First-principles data

Formula	Space group	System	Functional	Result
La₃YNi₈	Cm	neutral vacancy on the Ni sublattice (site 4 of 4), 36 atoms per supercell	HSEsol	average DOS within approximately ±0.4 eV of the Fermi level 0.435 states/eV per atom
MgGa	Cmcm	-	DFT-PBEsol	average DOS within approximately ±0.2 eV of the Fermi level 0.310 states/eV per atom; ⟨vF⟩ 9.941 10⁵ m/s
Sr₄ZnIn₃	P4/mmm	-	DFT-PBEsol	bulk modulus B0 30 GPa
Zr3C2	R-3m	(11-20) surface, 5.0 Å film	r2SCAN+SOC	specific surface energy 2.7 J/m^2
MgCd₃S₃Se	P3m1	(112̄0) slab, 4.1-Å-thick slab	DFT-PBEsol	specific surface energy 0.4 J/m^2
Y₂MnAsO₈	I4̄m2	-	hybrid DFT (HSE06)	average volume per atom 13 Å3/atom
CaLa₂Zn₃	P4/mmm	Li-on-Zn substitution (next to 4 Ca and 4 La), substituted fraction x = 1/12	DFT (r2SCAN)	average DOS within approximately ±0.4 eV of the Fermi level 0.776 states/eV per atom
Ta₄Al₂CN	P3̄m1	-	DFT (r2SCAN)	average volume per atom 14 Å3/atom